Calculated properties

RaPb₂TeSe₂ (P3̄m1, no. 164) was studied in r²SCAN+rVV10, where its shallow-donor binding energy in the hydrogenic effective-mass approximation equals 1.1 meV, its effective Bohr radius of a hydrogenic donor equals 110.5 Å and its static relative permittivity ε_r screening a point charge equals 59.7.
Within DFT-r2SCAN, ordered Hg₀.₆₂₅Zn₀.₃₇₅S (I4̄m2, no. 119) is found to have a shallow-donor binding energy in the hydrogenic effective-mass approximation of 4.2 meV, an effective Bohr radius of a hydrogenic donor of 101.2 Å and a static relative permittivity ε_r screening a point charge of 17.0.
LiZr2N3 (P3112) was studied in DFT-r2SCAN, where its shallow-donor binding energy in the hydrogenic effective-mass approximation equals 0.6 meV, its effective Bohr radius of a hydrogenic donor equals 114.3 Å and its static relative permittivity ε_r screening a point charge equals 106.1.
Within DFT-r2SCAN, GeO (P2₁2₁2₁, no. 19) is found to have a shallow-donor binding energy in the hydrogenic effective-mass approximation of 56.2 meV, an effective Bohr radius of a hydrogenic donor of 9.3 Å and a static relative permittivity ε_r screening a point charge of 13.4.
ZnAl₂S₄ (Fd3̄m, no. 227) was studied in DFT-r2SCAN, where its shallow-donor binding energy in the hydrogenic effective-mass approximation equals 61.6 meV, its effective Bohr radius of a hydrogenic donor equals 11.1 Å and its static relative permittivity ε_r screening a point charge equals 10.5.
SnS (P213) was studied in r²SCAN+rVV10, where its shallow-donor binding energy in the hydrogenic effective-mass approximation equals 26.3 meV, its effective Bohr radius of a hydrogenic donor equals 15.8 Å and its static relative permittivity ε_r screening a point charge equals 17.2.
Within DFT-r2SCAN, Zn₄GaAlAs₂Se₄ (Pmm2, no. 25) is found to have a shallow-donor binding energy in the hydrogenic effective-mass approximation of 15.3 meV, an effective Bohr radius of a hydrogenic donor of 45.1 Å and a static relative permittivity ε_r screening a point charge of 10.4.
Within r²SCAN+rVV10, defect chalcopyrite CdIn2Se4 (I-4) is found to have a shallow-donor binding energy in the hydrogenic effective-mass approximation of 20.2 meV, an effective Bohr radius of a hydrogenic donor of 35.2 Å and a static relative permittivity ε_r screening a point charge of 10.1.